DFT-PBEsol gives gallium and gadolinium co-doped AlN, rocksalt phase, at 12.5% and 12.5% of the cation sites, respectively (cell and ions relaxed to zero stress, single Al36Ga6Gd6N48 SQS cell) (remark: the same calculation in HSE06 missed its lab check; 4f levels left out) a theoretical bandgap (counting any defect levels) of 2.34 eV.

DFT (LDA) predicts that anion-doped polar o-HfO2 with 3.12% of the anion sites occupied by N and 1.56% of the O sites vacant as charge compensation (epitaxially constrained to the polar phase's 0% biaxially strained (001) plane, in its own most stable orientation, Hf32O61N2 cell) (remark: not checked against measurements) has a theoretical bandgap (counting any defect levels) of 3.39 eV.

HSE06 on r2SCAN+rVV10 geometries predicts that monoclinic (P21/c) HfO2 with Y on 3.12% of the cation sites and H on 1.56% of the anion sites (stress-free, one quasi-random Hf31YO63H cell) (remark: not checked against measurements) has a theoretical bandgap (counting any defect levels) of 5.75 eV.

HSE06 on r2SCAN+rVV10 geometries predicts that the polar Pca2₁ phase of Hf0.5Zr0.5O2 with 12.5 cat.% Ti ((111) film, in-plane biaxial strain +2%, a single quasi-random Hf14Zr14Ti4O64 configuration) (remark: not checked against measurements) has a theoretical bandgap (counting any defect levels) of 4.65 eV.

HSE06 on r2SCAN+rVV10 geometries predicts that P42/nmc tetragonal Hf0.5Zr0.5O2 containing 6.25% magnesium and 12.5% tantalum on the metal sites (cell and ions relaxed to zero stress, single Hf13Zr13Ta4Mg2O64 SQS cell) (remark: not checked against measurements; the tetragonal cell is distorted, and is tetragonal only on average) has a theoretical bandgap (counting any defect levels) of 5.17 eV.

HSE06 on r2SCAN+rVV10 geometries predicts that rs-ZnO with 4.17 cation% Co (cell and ions relaxed to zero stress, single Zn46Co2O48 SQS cell) (remark: this method missed its lab check) has a theoretical bandgap (counting any defect levels) of 2.50 eV.

HSE06 on r2SCAN+rVV10 geometries predicts that perovskite SrZrO3 with 1 W for Zr and 1 Sr vacancy in 8 formula units (lowest arrangement found, stress-free, space group P1) (remark: not checked against measurements) has a theoretical bandgap of 3.89 eV.

HSE06 on r2SCAN+rVV10 geometries predicts that polar o-Hf0.5Zr0.5O2 co-doped on the cation sublattice with Al (12.5%) and W (6.25%) (stress-free, one Hf13Zr13Al4W2O64 SQS, homogeneous ferroelectric reversal, oxygen shifting across the cation planes via the Pbcm phase) has a theoretical bandgap (at the transition state) of 3.27 eV.

HSE06 on r2SCAN+rVV10 geometries predicts that Al/F co-substituted polar orthorhombic Hf0.5Zr0.5O2, Al at 6.25% of the cation sublattice and F at 3.12% of the anion sublattice (cell and ions relaxed to zero stress, single Hf15Zr15Al2O62F2 SQS cell) (remark: not checked against measurements) has a theoretical bandgap (counting any defect levels) of 5.75 eV.

HSE06 on r2SCAN+rVV10 geometries predicts that Ce-doped rocksalt Zn0.67Mg0.33O with Ce on 2.08% of cation sites and charge-compensating cation vacancies on 2.08% (cell and ions relaxed to zero stress, single Zn30Mg16CeO48 SQS cell) (remark: this method missed its lab check) has a theoretical bandgap (counting any defect levels) of 3.42 eV.

HSE06 on r2SCAN+rVV10 geometries predicts that a rutile cell of 16 TiO2 formula units in which 1 Ga and 1 V occupy Ti sites (lowest-energy config. found, stress = 0, SG Cm) (remark: not checked against measurements) has a theoretical bandgap of 3.02 eV.

HSE06 on r2SCAN+rVV10 geometries gives polar o-ZrO2 co-doped on the cation sublattice with Zn (6.25%) and W (6.25%) (fully relaxed, one Zr28Zn2W2O64 SQS, lowest unconstrained polarization switching pathway found for 32 f.u.) a theoretical bandgap (at the transition state) of 4.21 eV.

DD-PBE0 on r2SCAN+rVV10 geometries gives a BaTiO3-based perovskite alloy with 1 Na on the Ba sublattice and 1 F on the O sublattice per 8 formula units (most favorable arrangement found, P1 symmetry, no external stress) (remark: not checked against measurements; functionals give different space groups) a theoretical bandgap of 3.63 eV.

r2SCAN+rVV10 gives a SnSe2-supported SnSSe layer (S-Sn-Se upward) in AbC BaC registry (bottom-up stacking notation, uppercase anions, strained into a commensurate 1×1 cell) (remark: not checked against measurements) a theoretical bandgap of 0.85 eV.

HSE06 on r2SCAN+rVV10 geometries predicts that α-PbO2-type TiO2 with 1 In for Ti and 1 F for O in 16 formula units (lowest arrangement found, stress-free, space group P1) (remark: not checked against measurements; the α-PbO2-type cell's phonons weren't tested) has a theoretical bandgap of 4.25 eV.

HSE06 on r2SCAN+rVV10 geometries predicts that wurtzite ZnS alloyed with Cd at 8.33% of the cation sites (cell and ions relaxed to zero stress, single Zn44Cd4S48 SQS cell) (remark: this method missed its lab check) has a theoretical bandgap (counting any defect levels) of 3.33 eV.

HSE06 on r2SCAN+rVV10 geometries predicts that polar orthorhombic (Pca21) HfO2 with Sc on 6.25% of the cation sites and compensating vacancies on 1.56% of the O sites ((001) epitaxial film, biaxial strain of +2%, alloy modelled by one Hf30Sc2O63 SQS, spatially uniform switching by oxygen transit through the metal planes, via Pbcm) has a theoretical bandgap (at the transition state) of 4.77 eV.

HSE06 on r2SCAN+rVV10 geometries predicts that (Be, Sn)-codoped w-AlN with Be on 16.7% and Sn on 16.7% of cation sites (fully relaxed, one Al32Be8Sn8N48 SQS, lowest unconstrained polarization switching pathway found for 48 f.u.) has a theoretical bandgap (at the transition state) of 2.93 eV.

rev-vdW-DF2 predicts that a bilayer of GaSe-type Ga2SSe (Se-Ga-Ga-S from the bottom) on GaSe in AbbA CbbC stacking (bottom-up stacking notation, uppercase anions, strained into a commensurate 1×1 cell) (remark: not checked against measurements) has a theoretical bandgap of 1.47 eV.

HSE06 on r2SCAN+rVV10 geometries gives ZrO2 with the monoclinic P21/c structure, Tb acceptors on 12.5% of the cation sublattice, O-site vacancies (3.12%) providing charge compensation (cell and ions relaxed to zero stress, single Zr28Tb4O62 SQS cell) (remark: not checked against measurements; 4f levels left out) a theoretical bandgap (counting any defect levels) of 5.09 eV.

HSE06 on r2SCAN+rVV10 geometries predicts that antipolar Pbca-ZrO2 with 6.25% of the host cations replaced by calcium and 3.12% of the oxygen sites left vacant to compensate (polar-phase (111) in-plane lattice, ε_∥ = -2%, this phase in its lowest-energy epitaxial orientation, single quasirandom Zr30Ca2O62 supercell) (remark: not checked against measurements) has a theoretical bandgap (counting any defect levels) of 5.32 eV.

HSE06 on r2SCAN+rVV10 geometries gives P42/nmc tetragonal Hf0.5Zr0.5O2, Eu on 12.5% of cation sites, compensating O vacancies on 3.12% of O sites (cell and ions relaxed to zero stress, single Hf14Zr14Eu4O62 SQS cell) (remark: not checked against measurements; the tetragonal cell is distorted, and is tetragonal only on average; nearer to cubic than to tetragonal; 4f levels left out) a theoretical bandgap (counting any defect levels) of 5.59 eV.

DFT (LDA) gives a 4-layer stack of GaSe in AbbA BccB CaaC AccA stacking (sites lettered from the bottom, anions in capitals) (remark: not checked against measurements) a theoretical bandgap of 1.20 eV.

HSE06 on r2SCAN+rVV10 geometries predicts that (Zn, Ti)-codoped w-AlN with Zn on 16.7% and Ti on 16.7% of cation sites ((0001) layer under equibiaxial strain of +1%, one Al32Zn8Ti8N48 special quasi-random cell, domain-wall-free polarity inversion through the h-BN-like layered structure) has a theoretical bandgap (at the transition state) of 1.38 eV.

r2SCAN+rVV10 predicts that vacancy-compensated Si-doped zinc-blende Zn0.67Mg0.33O (Si on 4.17% and vacancies on 4.17% of cation sites) (cell and ions relaxed to zero stress, single Zn28Mg16Si2O48 SQS cell) (remark: the same calculation in HSE06 missed its lab check) has a theoretical bandgap (counting any defect levels) of 1.62 eV.

DFT-PBEsol predicts that Ga/Y co-doped zinc-blende AlN (8.33% Ga and 8.33% Y, as fractions of cation sites) (cell and ions relaxed to zero stress, single Al40Ga4Y4N48 SQS cell) (remark: the same calculation in HSE06 missed its lab check) has a theoretical bandgap (counting any defect levels) of 2.98 eV.

DFT-r2SCAN predicts that Gd-doped layered hexagonal GaN (33.3% of cation sites, layers held flat) (epitaxial constraint: wurtzite-phase (0001), biaxial strain -3%, single quasirandom configuration, Ga32Gd16N48) (remark: the same calculation in HSE06 missed its lab check; 4f levels left out) has a theoretical bandgap (counting any defect levels) of 1.29 eV.

HSE06 on r2SCAN+rVV10 geometries predicts that (Ca, Hf)-codoped w-GaN with Ca on 8.33% and Hf on 8.33% of cation sites ((0001) layer, -2% biaxial strain, one quasi-random Ga40Ca4Hf4N48 structure, lowest polarization-inversion path found with no constraint on the path, 48 formula units) has a theoretical bandgap (at the transition state) of 2.65 eV.

HSE06 on r2SCAN+rVV10 geometries predicts that wurtzite Al0.75Sc0.25N doped with Zr (6.25% of cation sites), charge-compensated by cation vacancies (2.08% of cation sites) ((0001) layer, -1% biaxial strain, one quasi-random Al32Sc12Zr3N48 structure, lowest polarization-inversion path found with no constraint on the path, 48 formula units) has a theoretical bandgap (at the transition state) of 3.46 eV.

HSE06 on r2SCAN+rVV10 geometries gives wurtzite GaN with Li on 8.33% of the cation sites and P on 8.33% of the cation sites (stress-free, one quasi-random Ga40Li4P4N48 cell, uniform polarization reversal through the layered hexagonal structure) a theoretical bandgap (at the transition state) of 2.28 eV.

HSE06 on r2SCAN+rVV10 geometries gives perovskite BaZrO3 with 2 substitutional Ga_Zr and 1 V_O in 8 formula units (minimum-energy configuration among those tried, full stress relaxation, space group 38 (Amm2)) (remark: not checked against measurements; its symmetry isn't settled) a theoretical bandgap of 4.35 eV.

HSE06 on r2SCAN+rVV10 geometries gives polar o-HfO2 co-doped on the cation sublattice with La (6.25%) and Ta (6.25%) ((001) layer, -2% biaxial strain, one quasi-random Hf28La2Ta2O64 structure, lowest polarization-inversion path found with no constraint on the path, 32 formula units) a theoretical bandgap (at the transition state) of 5.27 eV.